Computed values

cubic rubidium sulphide
functional: PBEsol
D_calc: 2.984 g/cm3
average nearest-neighbor distance: 3.323 angstrom
lattice constant a: 7.673 angstrom
mean S-site bond distance (CN = 8): 3.323 angstrom
expt.: density = 2.99 g/cm³ (fluorite, X-ray), a = 7.65 Å (antifluorite)

orthorhombic TaMoN₂ (Pnnm)
functional: PBE
D_calc: 12.09 g/cm3
average nearest-neighbor distance: 2.203 angstrom
lattice constant a: 4.961 angstrom
lattice parameter b: 5.775 angstrom
lattice constant c: 2.924 angstrom
mean Ta-site bond distance (CN = 6): 2.208 angstrom

hexagonal W₄VC₅ (P6̄m2)
functional: PBEsol
D_calc: 13.93 g/cm3
average nearest-neighbor distance: 2.167 angstrom
lattice constant a: 2.889 angstrom
lattice constant c: 13.96 angstrom
mean V-site bond distance (CN = 6): 2.138 angstrom

cubic AlY₃N₄ (P4̄3m)
functional: PBEsol
D_calc: 4.608 g/cm3
average nearest-neighbor distance: 2.076 angstrom
lattice constant a: 5.014 angstrom
mean Y-site bond distance (CN = 4): 2.244 angstrom